{"formula": "Si2GeN4", "sg": "P2_1/m, no. 11", "case": "-1.2% biaxial strain in the (100) plane", "xc": "PBEsol", "a-axis lattice constant [angstrom]": 7.774, "length of lattice vector b [angstrom]": 2.929, "c-axis length [angstrom]": 7.679, "density ρ [g/cm3]": 4.019, "average distance from each atom to its closest neighbor [angstrom]": 1.741, "shortest center-to-vertex distance in the Si coordination polyhedron [angstrom]": 1.726}
{"formula": "ScPb2PS6", "sg": "Fm-3m, no. 225", "xc": "PBEsol", "a-axis lattice constant [angstrom]": 9.356, "density ρ [g/cm3]": 5.536, "average distance from each atom to its closest neighbor [angstrom]": 2.460}
{"formula": "Pd2Ni2SiGe3", "sg": "Pm", "case": "-1% biaxial strain in the (001) plane", "xc": "PBE", "a-axis lattice constant [angstrom]": 5.585, "length of lattice vector b [angstrom]": 3.437, "c-axis length [angstrom]": 6.118, "density ρ [g/cm3]": 8.148, "average distance from each atom to its closest neighbor [angstrom]": 2.390, "shortest center-to-vertex distance in the Ni coordination polyhedron [angstrom]": 2.279}
{"formula": "Pb3Cr2O6", "sg": "R-3c, no. 167", "xc": "PBE+U", "a-axis lattice constant [angstrom]": 10.23, "c-axis length [angstrom]": 10.81}
{"formula": "Na2VNO6", "sg": "R32, no. 155", "xc": "PBEsol", "a-axis lattice constant [angstrom]": 5.430, "c-axis length [angstrom]": 16.11, "density ρ [g/cm3]": 2.506, "average distance from each atom to its closest neighbor [angstrom]": 1.627}
{"formula": "HgTe", "sg": "F-43m", "experiment": "a = 6.448 Å (coloradoite), density = 8.07 g/cm³ (coloradoite, natural mineral)", "xc": "PBEsol", "a-axis lattice constant [angstrom]": 6.510, "density ρ [g/cm3]": 7.900, "average distance from each atom to its closest neighbor [angstrom]": 2.819, "shortest center-to-vertex distance in the Te coordination polyhedron [angstrom]": 2.819, "distance from Te to its farthest first-shell neighbor [angstrom]": 2.819}
{"formula": "alpha-NiS", "sg": "P63/mmc", "case": "started as P-3m1", "experiment": "a = 3.439, c = 5.348 Å (NiAs type, form stable above 485 C), density = 5.5 g/cm³ (NiAs type)", "xc": "PBE", "a-axis lattice constant [angstrom]": 3.451, "c-axis length [angstrom]": 5.190, "density ρ [g/cm3]": 5.631, "average distance from each atom to its closest neighbor [angstrom]": 2.378, "smallest separation between any nickel atom and another atom [angstrom]": 2.378}
{"formula": "ZrIr4Zn", "sg": "F-43m, no. 216", "case": "at 1.5 GPa", "xc": "LDA", "a-axis lattice constant [angstrom]": 7.235, "density ρ [g/cm3]": 16.23, "average distance from each atom to its closest neighbor [angstrom]": 2.698, "shortest center-to-vertex distance in the Zn coordination polyhedron [angstrom]": 2.998, "distance from Zn to its farthest first-shell neighbor [angstrom]": 3.133, "volumetric change [%]": -0.549}